First-principles data

Q: What does rev-vdW-DF2 give for the reaction Ru(C2H4)Cp(CO)2* → RuCp(CO)2* + C2H4* on Ru(10-11) (remark: this method puts whole depositions too far uphill; a ligand is bound by another atom than usual)?
A: The energy change of the surface reaction, each species adsorbed on its own is -0.04 eV.

Task: estimate the rev-vdW-DF2 result for the splitting of surface-bound SiH2I2 into adsorbed SiH2I and one iodine adatom on the silicon-terminated (112) face of tetragonal MoSi2 precovered with 12.1 oxygen atoms per square nanometer (1.24 nm² cell) (remark: not checked against measurements; the surface itself rearranges; the layer has a lower arrangement that the search missed; may include a further rebuilding of the surface).
Answer: energy change of the surface reaction, each species adsorbed on its own -0.23 eV

Q: What does HSE06-D3(BJ)//r²SCAN+rVV10 give for the etch step *SnF + *O + HF(g) + HF(g) → *SnF-F + *O-H + HF(g) (HF splitting its H-F bond over SnF and O, with a second HF as the proton's relay) on fluorinated rutile SnO2(110), with 4.7 terminal F and 4.7 bridging F per nm² (1.29 nm² cell) (remark: not checked against measurements; other bonds change too; sensitive to the slab's thickness; the product isn't quite the equation's)?
A: The energy of the separated products relative to the separated reactants is 1.11 eV, the relative energy of the adsorbed product state (separated reactants = 0) is 0.58 eV and the desorption energy of the gas-phase product is 0.53 eV.

Q: What does r²SCAN+rVV10 give for the reaction [C2H3O2]* + WF6 → F* + [C2H3O2]WF5 at a full inhibitor layer of acetic acid (bound by AcOH + NH2* → C2H3O2* + NH3; 4.3 per nm²), less one molecule per cell, on amorphous Si3N4 surface with 4.3 NH2 nm⁻² and 4.3 NH nm⁻² (1.16 nm² cell) (remark: not checked against measurements; its edge-sharing tetrahedra may be unusually reactive; one patch of a glass that a learned potential made; the slab has a lower form)?
A: The energy of the separated products relative to the separated reactants is -0.14 eV.